DFT results

Within HSE06, interstitial O atom in the vicinity of the a-HfO2/a-In3GaZn2O8 interface (a-HfO2, 1.0 Å from interface 1, neighbours 2 Hf + 1 O + 1 Zn at q = +2, 1 Hf + 1 In + 1 Zn at q = -2) (remark: one site in one model; a metastable level; this method missed its lab check) is found to have an Et − Ev (0/-1), a-In3GaZn2O8 of 1.98 eV, a separation between the amorphous In3GaZn2O8 conduction-band edge and the 0/-1 trap level, EC − Et of 0.28 eV, an Et − Ev (0/-1), a-HfO2 of 2.40 eV, a separation between the amorphous HfO2 conduction-band edge and the 0/-1 trap level, EC − Et of 3.15 eV, an Et − Ev (-1/-2), a-In3GaZn2O8 of 1.22 eV and a separation between the amorphous In3GaZn2O8 conduction-band edge and the -1/-2 trap level, EC − Et of 1.05 eV.